Crystal; Case; Theory; Remark; Highest occupied level of the slab (before the step, relative to vacuum) [eV]; Lowest unoccupied level of the slab (before the step, relative to vacuum) [eV]
bare p(2×2)-reconstructed Si(100) surface (buckled dimers); etch step ClF3(g) → ClF (near the surface, with no covalent bond to it) + 2 F (each on 1 Si) (ClF3 breaking its Cl-F bond), simulation cell of 1.18 nm²; r2SCAN+rVV10; its k-points omit Γ, so the gap may be too wide; -5.35; -4.91